Calculated properties

Sn6SbTe3S2 (C2/m) by r2SCAN+rVV10 → resistivity × MFP, worst axis 32.4 ×10⁻¹⁶ Ω m²